Simulation summary

Sr5AsP7 in Cm was studied in r2SCAN+D4 (remark: doubtful: it includes the strain energy of another functional's geometry), where its formation energy from the elements equals -1.05 eV/atom.
HfTaNbAu in I4/mmm, tetragonal was studied in r²SCAN, where its formation energy from the elements equals -0.18 eV/atom.
Within GGA-PBEsol, NaLi2Sb in Amm2, orthorhombic is found to have a formation energy from the elements of -0.46 eV/atom.
Within r²SCAN, Mo2C in R-3m is found to have a formation energy from the elements of -0.10 eV/atom. In experiments on Mo2C (β, hexagonal, P63/mmc), the formation enthalpy is -46 kJ/mol (298 K).
TiTa2AlC2 in P63/mmc, hexagonal was studied in HSE (remark: doubtful: it includes the strain energy of another functional's geometry), where its formation energy from the elements equals -0.82 eV/atom.
CuTaN2 (copper tantalum nitride) in P4/mmm, tetragonal was studied in r²SCAN, where its formation energy from the elements equals -0.41 eV/atom.
Within r²SCAN, Y2InGaN4 in Amm2, orthorhombic is found to have a formation energy from the elements of -0.89 eV/atom.
TiZrPbSe6 in R3, rhombohedral was studied in PET-OMat-S (machine-learned potential) (remark: doubtful: it includes the strain energy of another functional's geometry), where its formation energy from the elements equals -0.79 eV/atom.
HfPtZn2 in Fm-3m was studied in LAK, where its formation energy from the elements equals -0.47 eV/atom.
ZnCuGaAl in Cmme, orthorhombic was studied in optB88-vdW, where its formation energy from the elements equals 0.01 eV/atom.
Within r²SCAN, Ti6Nb2CN in Fm-3m is found to have a formation energy from the elements of -0.59 eV/atom.
Nb5Ta in C2/m was studied in PET-OMAD-S (machine-learned potential), where its formation energy from the elements equals 0.00 eV/atom.